Simulation summary

DFT-HSE06 predicts that O_i near the SiO2/Si0.5Ge0.5(001) interface, Si0.5Ge0.5 coherently strained to Si (Si0.5Ge0.5 side of interface 1, 0.1 Å in, coordinated by 2 Si when charged 0 and by 2 Si when charged -2) (remark: one site in one model; a metastable level; its rebonding leaves an atom further out short of a bond; this method missed its lab check) has a thermodynamic charge transition level ε(-1/-2) referenced to the Si0.5Ge0.5 valence band maximum of 0.42 eV, an E_C − E_t (-1/-2, Si0.5Ge0.5) of 0.31 eV, a -1/-2 trap level above the valence band edge of amorphous SiO2 of 4.42 eV and a CTL (-1/-2) depth below the a-SiO2 CBM of 3.06 eV.